DFT results

PBEsol gives Au₅Mo (Cmmm, no. 65) (remark: not the ground state) a V/N of 17 Å3/atom.
HSE06 predicts that AuNaI₂ (P6₃/mmc, no. 194) has a theoretical bandgap energy of 3.6 eV.
AM05 predicts that RuCuBi2O6 (R3) (remark: not the ground state; doubtful) has a formation energy from the elements of -1.0 eV atom⁻¹.
HSE06 predicts that GaInCa₆O₂ (Fm-3m, no. 225) (under 1 GPa pressure) has a wavenumber of the lowest-lying optical phonon at the Brillouin zone centre (negative if imaginary) of 53.11 1/cm.
mBEEF predicts that Pb₃SnS₃Se (Pmmm, no. 47) has a formation energy from the elements of -0.5 eV atom⁻¹.
optB88-vdW predicts that GaAlCo₈La₂ (Immm, no. 71) has a density of states within about 0.4 eV of the Fermi energy of 1.361 states/eV per atom, a degree of spin polarisation around EF of -56.25 % and a maximum atom-resolved spin moment of 1.195 μB.
PBEsol gives Al₅In₂P₃As₄ (R3m, no. 160) a formation energy from the elements of -0.4 eV atom⁻¹.
SevenNet-0+D3(BJ) (machine-learned potential) predicts that CsCd4P2As (P4/mmm) has an isotropic shear modulus μ (Hill approximation) of 10.21 GPa, a VRH Young's modulus of 27.45 GPa, a single-crystal elastic constant C11 of 59.96 GPa, a single-crystal elastic constant C12 of 23.48 GPa, a single-crystal elastic constant C13 of 19.20 GPa and a single-crystal elastic constant C33 of 33.91 GPa.
PBEsol gives Mg4STe3 (Pmn21) a static dielectric constant κ of 8.
LDA+U predicts that PbMoO₂ (C2/m, no. 12) has a density of states within about 0.4 eV of the Fermi energy of 0.368 states/eV per atom and a maximum atom-resolved spin moment of 2.485 μB.
r²SCAN predicts that ScYTe (P4/nmm, no. 129) has an unscreened plasma energy averaged over polarisation directions of 3.177 eV, an ωp (basal plane) of 3.357 eV, a Drude ħω_p (c-axis component) of 2.780 eV, a direction-averaged ρλ of 17.24 10⁻¹⁶ Ω m², a (ρλ)_ab of 15.91 10⁻¹⁶ Ω m² and a c-axis resistivity scaling figure of merit (ρ0λ) of 20.70 10⁻¹⁶ Ω m².
optB88-vdW predicts that GaZnCa (P6₃/mmc, no. 194) has a density of states within about 0.2 eV of the Fermi energy of 0.438 states/eV per atom.